Si–Ge bond cleavage in SiH$_2$(GeH$_3$)-GeH$_3$ (a cluster model of SiGe) by OH⁻ in aqueous solution, 6 extra explicit H2O, [etchant] = 1 M, associative pathway by ωB97M-V/SMD//B3LYP-D4 (remark: this method missed its lab check; the change with temperature is unreliable; ωB97M-V's barriers for Ge and SiGe are far above those from measured etch rates) → Gibbs free energy of activation ΔG‡ at 80 °C for the greatest climb from the reactants or any previously reached minimum 64.1 kJ mol⁻¹, log10 of the per-bond transition state theory rate in s⁻¹ at 80 °C in 1 M etchant 3.4
peracetic acid (PAA) oxidation of the Si–Si bond of the Si model cluster Si(OH)$_3$–SiH(SiH$_3$)$_2$ in aqueous solution, 3 extra explicit H2O, [etchant] = 1 M, multistep oxidation pathway by ωB97M-V/SMD//B3LYP-D4 (remark: this method missed its lab check; the change with temperature is unreliable) → Gibbs free energy of activation ΔG‡ at 80 °C for the greatest climb from the reactants or any previously reached minimum 79.6 kJ mol⁻¹, log10 of the per-bond transition state theory rate in s⁻¹ at 80 °C in 1 M etchant 1.1
the aqueous cleavage of the Si-Si bond of SiH2(SiH3)-SiH3 (a cluster model of silicon) by HF2⁻, 4 further explicit waters, etchant at 1 mol/L, associative path by ωB97M-V/SMD//B3LYP-D4 (remark: this method missed its lab check; the change with temperature is unreliable) → Gibbs free energy of activation ΔG‡ at 80 °C for the greatest climb from the reactants or any previously reached minimum 113.9 kJ mol⁻¹, log10 of the per-bond transition state theory rate in s⁻¹ at 80 °C in 1 M etchant -4.0
edge-site SiH-H Si-H oxidation on a ten-atom H-terminated silicon cage (Si(100) cluster model) by H$_2$O$_2$ with NH$_3$, aqueous, extra explicit H2O: 3, etchant: 1 M and preassociated, oxidation: multistep by ωB97M-V/SMD//B3LYP-D4 (remark: this method missed its lab check; the change with temperature is unreliable; probably too high, as this functional overestimates saddles with a long O-O bond) → Gibbs free energy of activation ΔG‡ at 80 °C for the greatest climb from the reactants or any previously reached minimum 119.7 kJ mol⁻¹, log10 of the reaction rate per bond in 1/s from the Eyring equation at 80 °C with the preassociated etchant complex at 1 M -4.8
etch reaction of GeH(OH)$_2$-GeH$_3$ with N(CH$_3$)$_4$⁺/OH⁻ (germanium cluster model, Ge-Ge bond breaking, aqueous), associative route in 1 M pre-associated etchant with 3 extra explicit solvent waters by ωB97M-V/SMD//B3LYP-D4 (remark: this method missed its lab check; the change with temperature is unreliable; ωB97M-V's barriers for Ge and SiGe are far above those from measured etch rates) → Gibbs free energy of activation ΔG‡ at 80 °C for the greatest climb from the reactants or any previously reached minimum 76.9 kJ mol⁻¹, log10 of the reaction rate per bond in 1/s from the Eyring equation at 80 °C with the preassociated etchant complex at 1 M 1.5
Ta–O bond cleavage in TaO(OH)$_2$-OTaO(OH)$_2$ (a cluster model of Ta$_2$O$_5$) by HF$_2$⁻ in aqueous solution, 3 additional explicit H₂O, etchant at 1 mol L⁻¹, path starting with binding of the new group at the metal center by ωB97M-V/SMD//B3LYP-D4 (remark: this method missed its lab check; the change with temperature is unreliable; the metal has fewer neighbors than in many solids, so may react far more easily than its film; the metal may hold too few waters; ωB97M-V's barriers on metals are below measured ones; forms with a further bridge, which can be much lower, were left out) → Gibbs free energy of activation ΔG‡ at 80 °C for the greatest climb from the reactants or any previously reached minimum 70.3 kJ mol⁻¹, log10 of the per-bond transition state theory rate in s⁻¹ at 80 °C in 1 M etchant 2.5
Si(OH)$_3$-CF$_3$ cluster (modelling a low-k film, as deposited or after a plasma) undergoing Si-C bond cleavage by HF in water, 3 extra explicit H2O, [etchant] = 1 M, associative pathway by ωB97M-V/SMD//B3LYP-D4 (remark: this method missed its lab check; the change with temperature is unreliable) → Gibbs free energy of activation ΔG‡ at 80 °C for the greatest climb from the reactants or any previously reached minimum 88.2 kJ mol⁻¹, log10 of the per-bond transition state theory rate in s⁻¹ at 80 °C in 1 M etchant -0.2
cleavage of the Si–Ge bond by aqueous F⁻ in the Si(GeH$_3$)(OH)$_2$-GeH$_3$ cluster model of SiGe, cluster-continuum, 1 added explicit waters, etchant at 1 M, addition–elimination via an adduct by ωB97M-V/SMD//B3LYP-D4 (remark: this method missed its lab check; the change with temperature is unreliable; with so few waters the barrier may be far off; ωB97M-V's barriers for Ge and SiGe are far above those from measured etch rates) → Gibbs free energy of activation ΔG‡ at 80 °C for the greatest climb from the reactants or any previously reached minimum 18.9 kJ mol⁻¹, log10 of the per-bond transition state theory rate in s⁻¹ at 80 °C in 1 M etchant 10.1